According to r²SCAN, rhombohedral pyrochlore La3Zn2Sb3O14 has an energy separation between the two highest valence bands of 0.00 eV. According to r²SCAN+rVV10, FrAuPo2 (space group P4/mbm) has an energy separation between the two highest valence bands of 0.00 eV. According to r²SCAN+rVV10, C12H6N4O2S2 (space group P21/c) has an energy separation between the two highest valence bands of 0.00 eV. At the r²SCAN level, KLi3PbO4 (space group P-1) shows an energy separation between the two highest valence bands of 0.01 eV. At the r²SCAN level, pure-silica ZSM-23 (silicon(IV) oxide) (space group Pmmn) shows an energy separation between the two highest valence bands of 0.00 eV. At the r²SCAN+rVV10 level, K2HgSnSe4 (space group I-42m) shows an energy separation between the two highest valence bands of 0.00 eV. At the r²SCAN level, KNa4CuO2Te (space group P4/mmm) shows an energy separation between the two highest valence bands of 0.00 eV. According to r²SCAN, HgV2O6 (space group Pbca) has an energy separation between the two highest valence bands of 0.05 eV. At the r²SCAN level, Ba2NbN3 (space group Cmce) shows an energy separation between the two highest valence bands of 0.00 eV. At the r²SCAN level, B2AsP (space group P-4m2) shows an energy separation between the two highest valence bands of 0.00 eV. At the r²SCAN level, AgAlSiS4 (space group I-4) shows an energy separation between the two highest valence bands of 0.38 eV. According to r²SCAN, La2YScS6 (space group P21/c) has an energy separation between the two highest valence bands of 0.12 eV. According to r²SCAN, BaSrH2Cl2 (space group P4mm) has an energy separation between the two highest valence bands of 0.00 eV. At the r²SCAN level, NaB15 (space group I212121) shows an energy separation between the two highest valence bands of 0.33 eV. At the r²SCAN+rVV10 level, C10S2Cl6 (space group Pc) shows an energy separation between the two highest valence bands of 0.00 eV. According to r²SCAN+rVV10, Rb2Li2TiS4 (space group P42/mcm) has an energy separation between the two highest valence bands of 0.27 eV.